Computed values

monoclinic ordered Sc₀.₇₅In₀.₂₅N (C2/m, No. 12), C2/m order with 42% unlike pairs
functional: AM05
remark: doubtful: it includes the strain energy of another functional's geometry
energy per atom referenced to the C2/m-ordered phase with 46% unlike pairs: 4.375 meV atom⁻¹